{"formula": "Ca5MgTe5S", "sg": "Cm", "xc": "SG4", "remark": "doubtful: it includes the strain energy of another functional's geometry", "energy of mixing from Ca5MgS6 and Ca5MgTe6 in the C2/m structure [meV/atom]": 30.97}